{"formula": "willemite-II Si3N4", "sg": "I-43d", "case": "at 1.5 GPa", "xc": "optB88-vdW", "remark": "doubtful: it includes the strain energy of another functional's geometry", "enthalpy relative to the P31c phase [meV atom⁻¹]": 70.59}